Simulation summary

initially bare 4H-SiC(11-20) after adsorption of 7.5 O per nm², 1.07 nm² cell; r²SCAN+rVV10 (remark: a rebuilt layer, which a real surface needn't reach; this method missed its lab check on level shifts); shift of the vacuum level from the unmodified surface, relative to the potential deep in the slab: 0.49 eV
GaN(0001) with 75% of the surface Ga atoms terminated by NH2 and 25% by NH3, after adsorption of 7.6 HCl/nm², 1.05 nm² cell; r²SCAN+rVV10 (remark: a rebuilt layer, which a real surface needn't reach; the polar slab has an unscreened field); shift of the vacuum level from the unmodified surface, relative to the potential deep in the slab: 0.54 eV
I-covered Si(111) at 11.7 I atoms/nm², starting from the clean (2×2) reconstruction with adatoms and rest atoms, 1.53 nm² cell; rev-vdW-DF2//r²SCAN+rVV10 (remark: a rebuilt layer, which a real surface needn't reach; r2SCAN+rVV10 missed its lab check on level shifts); shift of the vacuum level from the unmodified surface, relative to the potential deep in the slab: 0.90 eV
Ge(111), with one Cl on each top Ge atom, after adsorbing 0.8 O per nm², 1.25 nm² cell; RPBE//r²SCAN+rVV10 (remark: a rebuilt layer, which a real surface needn't reach; r2SCAN+rVV10 missed its lab check on level shifts); shift of the vacuum level from the unmodified surface, relative to the potential deep in the slab: 0.06 eV
(111) surface of cubic bixbyite Y2O3, initially clean, following adsorption of 9.3 HBr nm⁻², 1.94 nm² cell; r²SCAN+rVV10 (remark: a rebuilt layer, which a real surface needn't reach); shift of the vacuum level from the unmodified surface, relative to the potential deep in the slab: 1.34 eV
rearranged bare β-Si3N4(0001) after hydrogen adsorption to a coverage of 5.3 nm⁻², 1.50 nm² cell; HSE06//r²SCAN+rVV10 (remark: a rebuilt layer, which a real surface needn't reach); shift of the vacuum level from the unmodified surface, relative to the potential deep in the slab: -1.01 eV
initially pristine MgO (100), with 8.5 O per nm² replaced by S, 1.41 nm² cell; RPBE//r²SCAN+rVV10 (remark: a rebuilt layer, which a real surface needn't reach); shift of the vacuum level from the unmodified surface, relative to the potential deep in the slab: 1.45 eV
reconstructed SiO2 (α-cristobalite) (101) with NH2, after adsorbing 1.2 HCl per nm², 1.63 nm² cell; rev-vdW-DF2//r²SCAN+rVV10 (remark: the surface is metastable, as it has a lower form); shift of the vacuum level from the unmodified surface, relative to the potential deep in the slab: 1.07 eV
SrO-terminated (001) face of tetragonal SrTiO3, bare to begin with, after each of 2.5 O per nm² is replaced by 2 F, 1.21 nm² cell; r²SCAN+rVV10; shift of the vacuum level from the unmodified surface, relative to the potential deep in the slab: 1.90 eV
initially bare InP(110), after adsorbing 8.2 HCl per nm², 1.47 nm² cell; rev-vdW-DF2//r²SCAN+rVV10 (remark: a rebuilt layer, which a real surface needn't reach; r2SCAN+rVV10 missed its lab check on level shifts); shift of the vacuum level from the unmodified surface, relative to the potential deep in the slab: 0.22 eV
initially bare hexagonal La2O3(0001) after adsorption of 7.5 HCl per nm², 1.20 nm² cell; r²SCAN+rVV10 (remark: a rebuilt layer, which a real surface needn't reach); shift of the vacuum level from the unmodified surface, relative to the potential deep in the slab: 0.73 eV
fluorinated rutile GeO2(110), with 5.6 terminal F and 5.6 bridging F per nm², after adsorbing 3.7 HF per nm², 1.07 nm² cell; HSE06//r²SCAN+rVV10 (remark: a rebuilt layer, which a real surface needn't reach; sensitive to the slab's thickness); shift of the vacuum level from the unmodified surface, relative to the potential deep in the slab: -0.33 eV
diamond(100)-(2×1), with one H on each dimer atom, after replacing 11.9 H per nm² by F, 1.01 nm² cell; rev-vdW-DF2//r²SCAN+rVV10 (remark: r2SCAN+rVV10 missed its lab check on level shifts); shift of the vacuum level from the unmodified surface, relative to the potential deep in the slab: 3.20 eV
reconstructed fluorinated wurtzite ZnO(10-10) surface bearing F, after replacement of 0.7 O atoms per nm² with 2 F each, 1.34 nm² cell; RPBE//r²SCAN+rVV10; shift of the vacuum level from the unmodified surface, relative to the potential deep in the slab: 0.02 eV